Calculated properties

When Fe$_4$AuGeC$_2$ (P$\bar{6}$m2, No. 187) is calculated with PBEsol, the net moment is 0.62 μB per atom.

When EuAg2Si2 (I4/mmm) (-0.8% biaxial strain in the (110) plane) is calculated with PBEsol, the net moment is 1.35 μB per atom.

When MnPt$_3$Ni$_4$ (P4/mmm, No. 123) ((001) biaxial strain, ε = -0.5%) is calculated with HSE06 (remark: not the ground state), the net moment is 1.10 μB per atom.

When Fe$_3$Ge (Pm$\bar{3}$m, No. 221) (+2% uniaxial strain parallel to [001]) is calculated with PBEsol, the net moment is 1.56 μB per atom. Measurements on unstrained Fe3Ge (cubic L1_2 (ε1), Pm-3m) find a saturation moment per atom of 1.65 μB (0 K).

When UCu$_2$P$_2$ (P$\bar{3}$m1, No. 164) ((10$\bar{1}$0) biaxial strain, ε = +2.25%) is calculated with PBEsol (remark: doubtful), the net moment is 0.40 μB per atom.

We ran r2SCAN+rVV10 on TiMnTe$_4$ (P$\bar{3}$m1, No. 164) and found that its net moment is 0.52 μB per atom.

When MgCr5S8 (F-43m) is calculated with r²SCAN, the net moment is 1.14 μB per atom.

When ReRh5Ni2 (I4/mmm) (at 8 GPa) is calculated with PBEsol, the net moment is 0.05 μB per atom.